First-principles data

- otherwise clean Si(001)-2×1, with its top layer of Ge, reaction SiHCl* → SiCl* + H* (decomposition of an adsorbed fragment; the group's H moves to a surface Ge atom that is bonded to its site) bridging neighbouring atoms of two dimers in one row (Ge and Ge), 2.36 nm² cell: r2SCAN+rVV10 (remark: a state with two lone dangling bonds may have a lower, spin-polarized form; the initial surface has a lower form) difference in zero-point energy between products and reactants (products minus reactants) -0.02 eV
- Si(111) with every top Si atom bearing a single Br, etch step (*Si)3SiBr + Br(g) → (*Si)2SiBr2 + *Si• (Br• breaking the Si-Si back bond), surface area of 1.15 nm² per cell: r2SCAN+rVV10 (remark: a ligand bridges two atoms, which the equation doesn't show; its electronic state is in doubt; other bonds change too; the product isn't quite the equation's; without the halogen atom's spin-orbit coupling) difference in zero-point vibrational energy between the product and the separated reactants -0.03 eV